DFT results

monoclinic AlBMn in P2/m by DFT-PBEsol => lattice parameter a 2.794 Å, b 2.784 Å, lattice constant c 8.447 Å, crystal density 4.752 g/cm3, average distance from each atom to its closest neighbor 2.049 Å, Mn–neighbour distance averaged over the 6 closest atoms 2.103 Å
cubic C₆Mn₂₃ in Fm3̄m, Al at the Mn position (3-fold site), site fraction 1/23 by DFT-PBEsol (remark: doubtful) => lattice parameter a 10.27 Å, mean dopant–neighbour distance over the 3 closest atoms 2.126 Å, ΔV_atom/V_atom 0.715 %
rhombohedral P₄SbY₅ in R3̄m, Si at the P position (site 1 of 2), site fraction 1/12 by DFT-r2SCAN => lattice parameter a 4.065 Å, lattice constant c 50.98 Å, mean dopant–neighbour distance over the 6 closest atoms 2.873 Å, ΔV_atom/V_atom 0.653 %
rhombohedral Fe₆Si in R3̄m, Ru at the Fe position (next to 8 Fe), site fraction 1/24 by DFT-r2SCAN => lattice parameter a 4.038 Å, lattice constant c 17.25 Å, mean dopant–neighbour distance over the 8 closest atoms 2.516 Å, ΔV_atom/V_atom 1.170 %